{"compound": "Ca6Se3S2", "space_group": "C2/m", "method": "HSE06", "remark": "without LO-TO splitting", "highest phonon wavenumber at q = 0 (without LO–TO splitting) [cm^-1]": 254}